Computed values

compound  symmetry  theory  a-axis length [Å]  measured
vanadium (V)  Im-3m  revPBE+D3  2.926  a = 3.04 Å (bcc, 298 K)